Computed values

Σ5 (310)[001] symmetric tilt coincidence-site-lattice boundary in CsCl-type NiAl with Sn occupying the Ni site, most stable site, one solute atom per 0.78 nm² by r²SCAN => shortest Sn-Ni distance from the solute 2.35 Å, shortest Sn-Al distance from the solute 2.67 Å, Bader charge of the Sn solute -0.43 e, Voronoi volume of the Sn solute 15.6 Å³